First-principles data

Crystal, Space group, Case, Functional, Remark, E_surf [J/m2], observed
L10 AuCu, P4/mmm, "(110) surface, 4.0 Å film", MACE-MPA-0 (machine-learned potential), -, 0.98, -
calcium bromide chloride, "P2/m, No. 10", "(110) face, d_slab = 3.5 Å", LDA, doubtful: it includes the strain energy of another functional's geometry, 0.42, -
rock-salt indium nitride, "Fm-3m, No. 225", "(001) face, d_slab = 11.6 Å", SevenNet-0 (machine-learned potential), -, 0.30, -
α-cristobalite SiO2, P41212, "(001) surface, 5.2 Å film", BKS (force field), -, 3.13, SiO2 (phase not stated): mean surface energy = 0.287 J/m² (surface free energy in vacuo)
GeSiO4, "Pmn21, No. 31", "(100) face, d_slab = 5.6 Å", GGA-PBEsol, -, 1.28, -
WMoSi4, "C2/m, No. 12", "(110) face, d_slab = 6.0 Å", MACE-MPA-0 (machine-learned potential), -, 2.23, -
WTiO4, "I-4m2, No. 119", "(100) face, d_slab = 5.8 Å", WC, -, 1.60, -
AuCu2, "P-3m1, No. 164", "(11-20) face, d_slab = 4.1 Å", GGA-PBE, -, 1.19, -
alpha-titanium, "P63/mmc, No. 194", "(0001) face, d_slab = 6.9 Å", GGA-PBE, -, 2.00, Ti (P63/mmc): mean surface energy = 1.7 J/m²
TaWMo, "Fmm2, No. 42", "(010) face, d_slab = 4.6 Å", PET-OMat-S (machine-learned potential), -, 2.68, -
PdNi2, "I4/mmm, No. 139", "(101) face, d_slab = 10.3 Å", MEAM (force field), -, 1.81, -
PtPd3Ni2Si3, "Amm2, No. 38", "(010) face, d_slab = 15.9 Å", GGA-PBE, doubtful: it includes the strain energy of another functional's geometry, 1.95, -
monoclinic KO3Cl, -, "(010) face, d_slab = 8.4 Å", LDA, -, 0.32, -
BiSbTe, "P3m1, No. 156", "(11-20) face, d_slab = 4.4 Å", GGA-PBEsol, -, 0.34, -
FeCoPd2, Pmmm, "(110) surface, 6.6 Å film", PET-OMat-S (machine-learned potential), -, 1.59, -
ilmenite-type LiNbO3, R-3, "(0001) surface, 9.4 Å film", LDA, doubtful: it includes the strain energy of another functional's geometry, 0.36, -